Calculated properties

Ca substituting for Mg (next to 4 Mg and 12 Ni) in Mg3YNi8 (R3m) (1 in 12) was studied in PET-MAD-S 1.6 (machine-learned potential), where its energy of substitution equals 0.1 eV. Within HISS, Ba5Ca (P-62m) is found to have a bulk modulus B0 of 8 GPa. A Ti-for-Mg substitution in AlB2-type magnesium diboride (#191) (substitution level 1/8) was studied in PBEsol, where its density of states within about 0.4 eV of the Fermi energy equals 0.257 states/eV per atom. Within r2SCAN, Zr2TiPt9 (#164) is found to have a calculated bandgap energy of 0.0 eV. Within HSE12s+SOC, a slab model of the (001) surface of Ni5GeAs2 (approximately 11 Å thick, indexed in the ordered unit cell, with P on the outermost As sites) is found to have a calculated bandgap energy of 0.0 eV. K3RbAuBr2Cl (#6) was studied in r2SCAN, where its enthalpy of formation equals -1.6 eV/atom. In2GaPBi2 (#22) was studied in rev-vdW-DF2, where its volume equals 33 Å^3/atom. Within optB88-vdW, TaNb2WS2O6 (#8) is found to have a density of states within about 0.4 eV of the Fermi energy of 0.364 states/eV per atom.